Q: What does HISS give for the yttrium scandium niobium carbide YScNb3C4 (Cm, #8) (+1.2% (001) biaxial strain)?
A: The electronic DOS in a window of about ±0.2 eV centered on the Fermi energy is 0.250 states/eV per atom.

Q: What does PBEsol give for the calcium gold gallium germanide Ca2Au4GaGe3 (P-4m2, #115) (pressure: 8 GPa) (remark: doubtful: the average over energy may be far from the value at the Fermi level itself, and can even change the other way)?
A: The electronic DOS in a window of about ±0.2 eV centered on the Fermi energy is 0.364 states/eV per atom.

Q: What does PBEsol+SOC give for Co3Al2Si (P4/mmm) (spins alternating (110) planes)?
A: The electronic DOS in a window of about ±0.4 eV centered on the Fermi energy is 0.609 states/eV per atom, the largest local magnetic moment (spin contribution) is 0.000 μ_B and the relative energy (reference: run with ferromagnetic initial moments) is 10.22 meV per Co atom.

Task: estimate the TM result for β-O (R-3m) (+1% biaxial strain in the (0001) plane).
Answer: largest local magnetic moment (spin contribution) 0.801 μ_B